Computed values

| compound | space group | system | functional | remark | result |
|---|---|---|---|---|---|
| bond-breaking step CH3CH2I* → CH3CHI* + H* on fluorine-precovered molybdenum (110), 10.7 F nm⁻² | - | 1.12 nm² cell | optB88-vdW//rev-vdW-DF2 | the same calculation in rev-vdW-DF2 missed its lab check on clean surfaces' barriers; the layer has a lower arrangement that the search missed; the layer rearranges into a higher form than its reference, and a lower one may exist; the clean surface's value is doubtful | energy of the transition state less that on the clean surface, both relative to the gas 1.18 eV |
| hydroxylated α-Al2O3(0001) (15.3 bridging OH/nm²) | - | Co atom (in a molecule with no bond to the surface; bonded to 5 C and Co; one of 2 alike) of intact adsorbed dicobalt hexacarbonyl tert-butylacetylene, coverage 0.73 per nm² | r²SCAN ΔSCF on r²SCAN+rVV10 geometries | not checked against measurements; less sure for a transition metal in a compound | core-level Co 2p3/2 binding-energy shift (relative to Co bonded to 5 C and Co in gaseous CCTBA) -0.91 eV; initial-state part of the Co 2p3/2 shift (relative to Co bonded to 5 C and Co in gaseous CCTBA) -0.24 eV; final-state (screening) part of the Co 2p3/2 shift (relative to Co bonded to 5 C and Co in gaseous CCTBA) -0.67 eV |
| Ta | P42/mnm | S trapped at a vacancy, the lowest of the inequivalent Ta sites, S next to 8 Ta | RPBE on rescaled r²SCAN geometries | not checked against measurements; includes the vacancy's move to another kind of site | binding energy of interstitial S to the vacancy (positive if they attract, without zero-point energy) 2.99 eV; binding energy of interstitial S to the vacancy (positive if they attract, with zero-point energy from r2SCAN) 3.02 eV |
| α-cristobalite SiO2(101) with 4.9 Q3 silanols per nm² | - | etch step (*O)3Si(OH) + HF(g) + NH3(g) → (*O)2SiF(OH) + *OH + NH3(g) (HF breaking the Si-O back bond, with NH3 as the proton's relay), 1.63 nm² cell | RPBE//r²SCAN+rVV10 | r2SCAN+rVV10 missed its lab check on barriers; a barrierless path may exist; a higher saddle may lie on the way; the saddle covers only a later part of the step | transition-state energy (relative to the separated reactants) 0.40 eV |
| C/RuAl(110) (single adatom, bare surface) | - | - | r²SCAN+rVV10 | not checked against measurements; the program warned about an electronic state; the slab's magnetism may be an artefact | adsorption energy from the free atom (negative if bound) -7.532 eV |
| m-ZrO2 | - | substitutional Ir impurity at the Zr site, net spin 1 μB at charge 0 and 0 μB at charge -1 | DFT-HSE06 | the host also self-traps holes; such energies were too low in their lab check | vertical emission energy if radiative (hole capture at charge -1) 1.78 eV; vertical photoionization energy (hole release from charge 0) 3.42 eV |
| diamond(111), with one H on each top C atom, after adsorbing 2.3 O per nm² | - | removal of one surface atom as C(g), 0.88 nm² cell | HSE06//r²SCAN+rVV10 | not checked against measurements; an upper bound | removal energy (at the easiest site found, with any ligands taken from the surface) 12.67 eV |
| freestanding Hf0.5Zr0.5O2 membrane with (100) faces and 8 cation layers, derived from the tetragonal P42/nmc polymorph | - | indexed on a 3.6 × 3.6 × 5.2 Å cell, Hf and Zr in alternate planes, with 1 × (O added as a peroxide) on each face per 37 Å² cell | one-shot HSE06 on r²SCAN+rVV10 orbitals and geometries | not checked against measurements; it may have no barrier to the lower form; only metastable | surface energy (mean of both faces, relative to the crystal and free O2 at 0 K) 1.64 J/m²; energy relative to the bulk monoclinic (P21/c) phase and free O2 at 0 K 600.2 meV per cation |
| Si | - | Pt-Se pair (Pt_Si–Se_Si), in its lowest form at each charge | DFT-HSE06 | - | change in formation energy at a hydrostatic volume change of -1.5% (charge +2, Fermi level at the valence band top) 24 meV; change in formation energy at a hydrostatic volume change of +1.5% (charge +2, Fermi level at the valence band top) -25 meV; change in formation energy at -2% biaxial strain in the (001) plane in the most favourable orientation (charge +2, Fermi level at the valence band top) 169 meV; change in formation energy at +2% biaxial strain in the (001) plane in the most favourable orientation (charge +2, Fermi level at the valence band top) 243 meV; change in formation energy at -1% strain under uniaxial stress along [110] in the most favourable orientation (charge +2, Fermi level at the valence band top) 90 meV; change in formation energy at +1% strain under uniaxial stress along [110] in the most favourable orientation (charge +2, Fermi level at the valence band top) 0 meV |
| anatase TiO2 | I41/amd | Y on Ti's site next to interstitial H, charge +1, spin 1/2, about Cs symmetry, nucleus: Ti with 6 O at 1.83 to 2.13 Å, 2.13 Å from the atom with the most spin | DD-PBE0 on HSE06 geometries | a lower, rearranged state exists | isotropic ⁴⁷Ti hyperfine coupling a 2.56 MHz; axial ⁴⁷Ti hyperfine coupling b (A∥ = a + 2b) -0.13 MHz; quadrupole coupling eQVzz/h of ⁴⁷Ti 29.3 MHz; net spin on the atom (in its Voronoi cell) -0.019 electrons |
| pristine (111) facet of Ir | - | ordered monolayer of the thiol C11H22S (R-SH → RS* + ½ H2, R = undec-10-enyl), 3.93 molecules per nm², 1 per cell | BEEF-vdW on rev-vdW-DF2 geometries | not checked against measurements; a thicker slab probably binds a little more strongly | reaction energy per molecule (from the uncoated surface and the gas, negative if favourable) -2.02 eV |
| decomposition of adsorbed Hf(HBr)NBr3 to adsorbed HfNBr3 and adsorbed HBr on Hf/N-terminated HfN(100) | - | - | harmonic transition-state theory on RPBE//rev-vdW-DF2 | freeing the products takes more than this barrier; only an estimate, as no saddle converged; a reactant or product has no intact minimum | log10 of the forward rate constant in s⁻¹ (200 °C) 10.5; log10 of the forward rate constant in s⁻¹ (300 °C) 10.7; log10 of the forward rate constant in s⁻¹ (400 °C) 10.9 |
| amorphous oxide of In and Zn in the atomic ratio 1:2 | - | O atom (bonded to 1 In and 3 Zn; 2.76 Å from the defect) at interstitial H (charge -1; as H on metal; nearest metals Zn at 1.7 Å, Zn at 1.7 Å, Zn at 2.6 Å, Zn at 2.7 Å and Zn at 2.9 Å) | DFT-r2SCAN | such values missed their lab check; a learned potential made the glass; usually not the lowest form at this charge; includes a lasting rearrangement of the glass | quadrupole coupling C_Q of ¹⁷O -3.08 MHz; field-gradient asymmetry η 0.66 |
| initially bare m-HfO2(-111) after adsorption of 10.7 HBr/nm² | - | removal of one surface atom as H2O(g), 1.31 nm² cell | RPBE//r²SCAN+rVV10 | not checked against measurements; a rebuilt layer, which a real surface needn't reach; an upper bound | removal energy (at the easiest site found, with any ligands taken from the surface) 0.74 eV |
| O vacancy in the near-interface region of SiO2 on polar-face Al0.25Ga0.75N | - | 5.9 Å into the amorphous SiO2 from interface 1, the metal face, (0001), of Al0.25Ga0.75N against SiO2, total charge 0, reaction: among the atoms of Si-Si + H2, a step that breaks H-H and forms Si-H and Si-H | DFT-HSE06 | one path at one site in one model; a more direct path may be much lower; may include a change elsewhere in the stack; the reactants have a lower arrangement; not checked against measurements | forward barrier 1.53 eV |
| pristine Ru(0001) slab | - | band of the scissor of CH2 bonded to C and Zn (one mode per cell) at the reacting site before the step ZnEt* → Zn* + Et* (earlier: ZnEt2 dissociates at its bond to Et), 1.0 nm² cell | DFT-PBEsol | such values missed their lab check in r2SCAN+rVV10 | harmonic wavenumber 1373 cm-1 |
| elementary step Zr(CH3O)(CH3)* → Zr(CH3)* + CH3O* on the Al-terminated D0₂₃-ZrAl3(110) slab | - | - | harmonic transition-state theory on optB88-vdW//rev-vdW-DF2 | the same calculation in rev-vdW-DF2 missed its lab check on barriers | log10 of the forward rate constant in s⁻¹ (200 °C) -0.2; log10 of the forward rate constant in s⁻¹ (300 °C) 1.9; log10 of the forward rate constant in s⁻¹ (400 °C) 3.4; log10 of the backward rate constant in s⁻¹ (300 °C, per site at unit coverages) 3.9 |
| gas-phase reaction CHCCHCCO → CHCCHC + CO | - | - | r²SCAN-D4//PBE0-D3(BJ) | not checked against measurements; a species has a lower, rearranged form | reaction enthalpy at 298 K 410.2 kJ/mol |
| amorphous oxide of Ga and Zn in the atomic ratio 5:1 | - | Ga atom (neighbours O at 1.79, 1.79, 1.88 and 1.95 Å; nearest metal Ga at 2.62 Å; 2.44 Å from the defect) at an O vacancy (charge +2; the missing O was bonded to 2 Ga and 1 Zn; nearest metals Zn at 2.1 Å, Ga at 2.4 Å, Ga at 2.6 Å, Ga at 2.9 Å and Ga at 3.2 Å) | LAK ΔSCF on r²SCAN geometries | not checked against measurements; a learned potential made the glass; without the cell's charged background, about 0.2 eV higher per unit of positive charge | core-level Ga 2p binding-energy shift (relative to its element's mean in the defect-free film) 0.57 eV |
| InGaZnO4 | P2/m | W-O pair (W_In–O_i), with its cations ordered, on the In site with 6 O neighbours at a mean 2.19 Å, net spin 1 μB at charge +2 and 0 μB at charge +1, in a metastable form at charge +1 | r²SCAN + one-dimensional multiphonon theory with HSE06 coupling | one charge is never the lowest (negative U); the carrier changes its orbital on the way; other routes probably dominate; such values missed their lab check badly, and real capture can be far faster | direct multiphonon capture cross-section at 300 K (electron capture at charge +2) 4.9e-16 cm² |
| excess carbon atom in a-Ta4N | - | mean over cells, at the highest saddle of the easiest endless path | DFT-r2SCAN | a learned potential made the glass | distance from C to the nearest host atom 2.01 Å; coordination number of C 4.3 |
| the reaction ScCp2Cl* → ScCp2* + Cl* on Al/Sc-terminated Al3Sc(111) precovered with 10.3 Sc per nm² | - | 2.03 nm² cell | RPBE//rev-vdW-DF2 | the program warned about an electronic state; it binds differently on the clean surface | energy of the transition state less that on the clean surface, both relative to the gas -1.51 eV |
| pristine cobalt (0001) substrate | - | Cl atom (bonded to 3 Co of the surface; one of 3 alike) of reacted PCl3 (split into P (on Co) and 3 × Cl (on Co)), coverage 1.19 per nm² | RPBE ΔSCF on r²SCAN+rVV10 geometries | its lab check passed, but had no case like this; other products may be lower | core-level Cl 2p3/2 binding energy (from the Fermi level, calibrated to one measured line) 198.60 eV |
| bare Si(001)(2×1) in a four-dimer periodic model | - | neutral Ga atom on Si's site, 1.18 nm² cell | r²SCAN+rVV10 | includes a rearrangement of the surface | mean length of the Ga atom's bonds to the host (in the second atomic layer) 2.46 Å |